Calculated properties

Hf₆ZnIn₅ (space group Cmmm, #65); r²SCAN; N(EF) including spin-orbit coupling: 0.61 per eV per atom
BiCuO₂ (space group Immm, #71); HSE; theoretical min. direct gap: 1.70 eV; theoretical fundamental gap including spin–orbit effects: 1.56 eV; theoretical spin-orbit-corrected direct band-gap energy: 1.62 eV
Cu4MnSi2S7 (space group C2); r²SCAN; hole effective mass mh* at 17° from the (001) normal: 0.66 m_e; hole effective mass along b: 1.9 m_e; mh at 17° to [100]: 9.4 m_e
Zr₂BiP (space group P6₃/mmc, #194); r²SCAN; plasma energy ħω_p: 2.39 eV; r.m.s. Fermi speed: 4.30 ×10⁵ m/s; interconnect figure of merit ρλ: 41.7 ×10⁻¹⁶ Ω m²; plasma frequency along the direction where it is lowest: 2.28 eV; max. plasma freq.: 2.44 eV; ρ0λ along the best axis: 39.3 ×10⁻¹⁶ Ω m²